DFT results

Within DFT (r2SCAN), K2Ag4S3 (space group C2/m) is found to have a distance to the next valence band of 0.20 eV.
Within DFT (r2SCAN), Y₂CoGe₂ (space group C2/m) is found to have a mean Bader basin volume (Y) of 16.4 Å³, a mean Bader basin volume (Co) of 16.5 Å³ and a mean Bader basin volume (Ge) of 24.9 Å³.
Within DFT (r2SCAN), CoRh3Zn2 (space group P4/mmm) is found to have a magnetisation of 0.60 T and a spin polarisation at Fermi level of -36 %.
Within r2SCAN + SOC, Ca₃Ti₂O₇ (space group Imm2) is found to have a valence spin splitting of 0.00 meV and a conduction spin splitting of 2 meV.